First-principles data

HSE06 on r2SCAN geometries gives the O PKA in MgO (Fm-3m, no. 225) (24.8 eV PKA bonded to 6 Mg, 184-atom supercell, 0 K, recoil along [-0.24 -0.73 1], 37° from the direction to a bonded neighbor, impact parameter 0.7 Å relative to the O atom 2.9 Å ahead, single trajectory) (remark: not checked against measurements) a trajectory's peak potential energy above that of the defect-free crystal of 19.05 eV.
DFT-r2SCAN gives the Si PKA in Si₃N₄ (β-Si₃N₄ structure, PKA coordinated by 4 N, 182-atom supercell, 0 K, recoil direction ~3° from [10-10] and 51° from the direction to a bonded neighbor, impact parameter 1.1 Å with the Si atom 2.8 Å ahead, single trajectory at a PKA energy of 35.7 eV) (remark: not checked against measurements) a trajectory's peak potential energy above that of the defect-free crystal of 28.17 eV.
DFT-r2SCAN gives the C PKA in C (Fd-3m, no. 227) (E_PKA = 32.6 eV, single run, coordination 4 C, 184-atom box, 0 K, recoil angle ≈3° to [100] and 52° to a PKA-to-neighbor bond vector, impact parameter b = 0.2 Å for C 3.5 Å ahead) (remark: not checked against measurements) a trajectory's peak potential energy above that of the defect-free crystal of 29.76 eV.
r2SCAN molecular dynamics gives a recoiling O atom in Si2N2O (sinoite structure, axes c < b < a, bonded to 2 Si, 200-atom cell at 0 K, kicked about 3° off the line of one of its bonds, away from that neighbour, 29° from pointing at a bonded neighbour, 99° from the c axis, on a line that passes 0.5 Å from the N atom 2.7 Å ahead, one trajectory after a recoil of 20.6 eV) a PE at 2.85 fs, referenced to the perfect lattice of 5.43 eV, a PE at 4.31 fs, referenced to the perfect lattice of 9.87 eV, a PE at 5.92 fs, referenced to the perfect lattice of 9.30 eV, a PE at 9.08 fs, referenced to the perfect lattice of 5.97 eV, a PE at 12.65 fs, referenced to the perfect lattice of 8.68 eV and a PE at 19.11 fs, referenced to the perfect lattice of 11.33 eV.
r2SCAN molecular dynamics gives the Ge PKA in SiGe (F-43m, no. 216) (E_PKA = 17.2 eV, single run, coordination 4 Si, 144-atom box, 0 K, recoil angle ≈3° to [100] and 52° to a PKA-to-neighbor bond vector, impact parameter b = 1.8 Å for Si 4.2 Å ahead) a PE at 58.97 fs, referenced to the perfect lattice of 9.87 eV, a PE at 91.11 fs, referenced to the perfect lattice of 12.64 eV, a PE at 135.39 fs, referenced to the perfect lattice of 14.87 eV, a PE at 199.98 fs, referenced to the perfect lattice of 12.85 eV, a PE at 297.82 fs, referenced to the perfect lattice of 11.49 eV and a PE at 446.87 fs, referenced to the perfect lattice of 10.98 eV.
PBEsol on r2SCAN geometries predicts that a recoiling As atom in GaAs (F-43m) (bonded to 4 Ga, 144-atom cell at 0 K, kicked along [-0.08 -1 -0.75], 33° from pointing at a bonded neighbour, on a line that passes 0.6 Å from the As atom 4.0 Å ahead, one trajectory after a recoil of 24.8 eV) (remark: not checked against measurements) has a trajectory's peak potential energy above that of the defect-free crystal of 16.69 eV.
PBEsol on r2SCAN geometries predicts that the O PKA in HfO₂ (monoclinic baddeleyite, a < b < c, β = 99°, PKA site CN = 4 (Hf), N = 192 atoms, T = 0 K, recoil angle ≈ 3° to [-100] and 43° to a bonded neighbor's direction, O atom 2.2 Å ahead at impact parameter 1.2 Å, E_PKA = 20.6 eV, one MD run) (remark: not checked against measurements; may be off, as a trajectory didn't conserve energy well) has a trajectory's peak potential energy above that of the defect-free crystal of 13.79 eV.
r2SCAN molecular dynamics gives the Si PKA in Si (Fd-3m, no. 227) (E_PKA = 17.2 eV, one run, T = 0 K, 144 atoms, CN = 4 (Si), initial velocity along [1 0.31 -0.38], 56° off the PKA→bonded neighbor vector, impact parameter b = 0.2 Å to Si 4.5 Å ahead) a PE at 38.88 fs, referenced to the perfect lattice of 11.09 eV, a PE at 55.01 fs, referenced to the perfect lattice of 11.45 eV and a PE at 84.07 fs, referenced to the perfect lattice of 14.65 eV.